{"compound": "amorphous InGaZnO4 (cooled at 270 K/ps)", "system": "Ga atom (with a share of the trapped electrons; neighbours O at 1.84, 1.96 and 1.99 Å; nearest metal Ga at 2.46 Å; 3.64 Å from the defect) at interstitial H (charge -1; as a hydroxyl; nearest metals Zn at 2.6 Å, In at 2.6 Å, In at 2.7 Å, Ga at 3.0 Å and In at 3.4 Å)", "method": "r2SCAN meta-GGA", "remark": "a learned potential made the glass; metals trap two of the electrons, and in HSE06 such forms are almost never as stable as charge +1", "sphere-projected s population difference for the same atom (defective minus defect-free)": 0.12}
{"compound": "amorphous oxide with a metal composition of In:Ga:Zn = 2:1:2", "system": "Zn atom (with a share of the trapped electrons; neighbours O at 1.94, 1.98 and 2.21 Å; nearest metal In at 2.71 Å; 4.77 Å from the defect) at interstitial H (charge -1; as a hydroxyl; nearest metals In at 2.6 Å, Zn at 2.7 Å, In at 2.7 Å, In at 2.7 Å and In at 2.8 Å)", "method": "r2SCAN meta-GGA", "remark": "a learned potential made the glass; it may ionize in a larger cell; metals trap two of the electrons, and in HSE06 such forms are almost never as stable as charge +1; includes a lasting rearrangement of the glass", "sphere-projected s population difference for the same atom (defective minus defect-free)": 0.05}
{"compound": "amorphous oxide with a metal composition of In:Ga:Zn = 10:1:1", "system": "In atom (with a share of the trapped electrons; neighbours O at 2.12, 2.19, 2.20, 2.23 and 2.29 Å; nearest metal Zn at 3.06 Å; 2.15 Å from the defect) at an O vacancy (charge 0; the missing O was bonded to 2 In and 1 Ga; nearest metals Ga at 1.8 Å, In at 2.1 Å, In at 2.6 Å, In at 3.1 Å and In at 3.2 Å)", "method": "r2SCAN meta-GGA", "remark": "a learned potential made the glass; it may ionize in a larger cell", "sphere-projected s population difference for the same atom (defective minus defect-free)": 0.06}
{"compound": "amorphous oxide of In and Ga in the atomic ratio 1:1", "system": "In atom (with a share of the trapped electrons; neighbours O at 2.08, 2.10 and 2.10 Å; nearest metal In at 2.83 Å; 3.16 Å from the defect) at an O vacancy holding one H (charge -1; as H on metal; the missing O was bonded to 2 In and 1 Ga; nearest metals Ga at 1.7 Å, In at 2.3 Å, In at 2.4 Å, Ga at 3.1 Å and In at 3.2 Å)", "method": "r2SCAN meta-GGA", "remark": "a learned potential made the glass; metals trap two of the electrons, and in HSE06 such forms are almost never as stable as charge +1", "sphere-projected s population difference for the same atom (defective minus defect-free)": 0.12}
{"compound": "amorphous oxide with a metal composition of In:Ga:Zn = 2:1:3", "system": "In atom (with a share of the trapped electrons; neighbours O at 2.07, 2.19, 2.24 and 2.34 Å; nearest metal In at 2.98 Å; 3.42 Å from the defect) at an O vacancy holding one H (charge -1; as H on metal; the missing O was bonded to 2 In and 1 Zn; nearest metals Zn at 1.8 Å, In at 2.1 Å, In at 2.3 Å, In at 3.3 Å and In at 3.4 Å)", "method": "r2SCAN meta-GGA", "remark": "a learned potential made the glass; metals trap two of the electrons, and in HSE06 such forms are almost never as stable as charge +1; includes a lasting rearrangement of the glass", "sphere-projected s population difference for the same atom (defective minus defect-free)": 0.09}
{"compound": "amorphous In-Ga-Zn oxide (In:Ga:Zn = 4:1:1)", "system": "In atom (with a share of the trapped electrons; neighbours O at 2.13, 2.14, 2.18 and 2.49 Å; nearest metal In at 2.82 Å; 5.17 Å from the defect) at interstitial H (charge -1; as a hydroxyl; nearest metals In at 2.4 Å, Zn at 2.5 Å, In at 2.5 Å, In at 2.8 Å and In at 2.9 Å)", "method": "r2SCAN meta-GGA", "remark": "a learned potential made the glass; metals trap two of the electrons, and in HSE06 such forms are almost never as stable as charge +1; includes a lasting rearrangement of the glass", "sphere-projected s population difference for the same atom (defective minus defect-free)": 0.12}
{"compound": "amorphous oxide with a metal composition of In:Ga:Zn = 1:3:2", "system": "Ga atom (with a share of the trapped electrons; neighbours O at 1.85, 1.87 and 1.90 Å; nearest metal In at 2.57 Å; 3.33 Å from the defect) at interstitial H (charge -1; as a hydroxyl; nearest metals Ga at 2.4 Å, Ga at 2.5 Å, Zn at 2.6 Å, Zn at 2.7 Å and In at 2.8 Å)", "method": "r2SCAN meta-GGA", "remark": "a learned potential made the glass; metals trap two of the electrons, and in HSE06 such forms are almost never as stable as charge +1", "sphere-projected s population difference for the same atom (defective minus defect-free)": 0.08}
{"compound": "amorphous oxide with a metal composition of In:Ga:Zn = 2:1:1", "system": "In atom (with a share of the trapped electrons; neighbours O at 2.07, 2.16 and 2.28 Å; nearest metal In at 3.08 Å; 2.8 Å from the defect) at an O vacancy holding one H (charge -1; as H on metal; the missing O was bonded to 3 In and 1 Zn; nearest metals Zn at 1.8 Å, In at 2.2 Å, In at 2.7 Å, In at 2.8 Å and In at 3.4 Å)", "method": "r2SCAN meta-GGA", "remark": "a learned potential made the glass; it may ionize in a larger cell; metals trap two of the electrons, and in HSE06 such forms are almost never as stable as charge +1", "sphere-projected s population difference for the same atom (defective minus defect-free)": 0.24}
{"compound": "amorphous oxide of In and Zn in the atomic ratio 2:1", "system": "In atom (with a share of the trapped electrons; neighbours O at 2.05, 2.18, 2.19 and 2.30 Å; nearest metal In at 2.83 Å; 2.03 Å from the defect) at an O vacancy (charge 0; the missing O was bonded to 3 In; nearest metals In at 1.6 Å, In at 2.0 Å, In at 2.3 Å, In at 3.6 Å and In at 3.6 Å)", "method": "r2SCAN meta-GGA", "remark": "a learned potential made the glass; it may ionize in a larger cell", "sphere-projected s population difference for the same atom (defective minus defect-free)": 0.08}
{"compound": "amorphous oxide with a metal composition of In:Ga:Zn = 3:2:1", "system": "In atom (with a share of the trapped electrons; neighbours O at 2.13, 2.16, 2.22 and 2.26 Å; nearest metal In at 2.80 Å; 2.09 Å from the defect) at an O vacancy holding one H (charge -1; as H on metal; the missing O was bonded to 2 In and 2 Ga; nearest metals Ga at 2.0 Å, In at 2.1 Å, In at 2.2 Å, Ga at 2.2 Å and In at 3.5 Å)", "method": "r2SCAN meta-GGA", "remark": "a learned potential made the glass; metals trap two of the electrons, and in HSE06 such forms are almost never as stable as charge +1", "sphere-projected s population difference for the same atom (defective minus defect-free)": 0.14}